1. a-Ge25Sb20Se55 (at.%): r2SCAN meta-GGA (remark: a learned potential made the glass) static dielectric constant 20.5
2. amorphous In39Sn39Ga22 oxide: r2SCAN meta-GGA (remark: a learned potential made the glass) static dielectric constant 15.1
3. a-Al2O3–La2O3 (72 mol% Al2O3, 28 mol% La2O3): r2SCAN meta-GGA (remark: a learned potential made the glass) static dielectric constant 12.9
4. amorphous B62Al33Zr5 oxide: r2SCAN meta-GGA (remark: a learned potential made the glass) static dielectric constant 5.46